DFT results

Q: What does DFT (PBE) give for GeSi<sub>7</sub> [No. 215]?
A: The computed lowest direct band-gap energy E<sub>dir</sub> is 0.415 eV.